We ran PBEsol on the Ag2 La1 Mg1 (110) surface (space group Fm-3m, No. 225) (7.6 Å film) and found that its workfunction is 2.99 eV.
We ran r2SCAN+D4 on a neutral F interstitial in In5Al3P2Sb6 (space group Pm) (32-atom cell, from the pure elements) (remark: doubtful: it includes the strain energy of another functional's geometry) and found that its defect formation enthalpy ΔHf is -2.89 eV.
We ran r2SCAN on Al1 As3 Ga2 (space group P3m1, No. 156) and found that its calculated maximum bandgap in the neighbourhood of the Fermi energy is 1.245 eV and its calculated HOMO-LUMO gap is 1.245 eV.
When the As1 Ba1 P1 Rh2 (100) surface (space group I4mm, No. 107) (5.9 Å film) is calculated with PW91, the workfunction is 3.54 eV.